Crystal  Case  Functional  Nearest surface Si distance from adsorbate Ti [angstrom]  d_max(Ti-Br) within the adsorbate [angstrom]
TiBr4 adsorbed on Si-terminated C54-TiSi2(111) precovered with 8.8 Si per nm²  1.36 nm² cell  rev-vdW-DF2  2.83  2.40